DFT results

optB88-vdW predicts that a (001) slab of CaO2 (Immm, orthorhombic) (11.4 Å film) has a calculated smallest direct gap of 1.889 eV. HSE03 predicts that a (110) slab of Al2SiSe (I-42d, tetragonal) (8.0 Å film) has a calculated smallest direct gap of 1.332 eV.